{"formula": "MgPb4S4Se", "sg": "Imm2", "xc": "DFT-r2SCAN", "volume [Å³ per atom]": 26}
{"formula": "Mg2Zn3S3O2", "sg": "P1", "xc": "r2SCANh", "volume [Å³ per atom]": 16}
{"formula": "Zr5Zn", "sg": "P4/mmm", "xc": "DFT-r2SCAN", "volume [Å³ per atom]": 22}
{"formula": "Ba4IrS6", "sg": "R-3c", "xc": "DFT-PBEsol", "volume [Å³ per atom]": 26}
{"formula": "O1-NiO2", "sg": "P-3m1", "xc": "BEEF-vdW", "volume [Å³ per atom]": 11}
{"formula": "Ag2SnTe3", "sg": "Cmc21", "xc": "DFT-r2SCAN", "volume [Å³ per atom]": 34}
{"formula": "FeCo2Ni5", "sg": "Cmmm", "xc": "MEAM (force field)", "volume [Å³ per atom]": 11}
{"formula": "TaTi3Nb10Pd2", "sg": "Pmmm", "xc": "PET-MAD-S 1.6 (machine-learned potential)", "volume [Å³ per atom]": 17}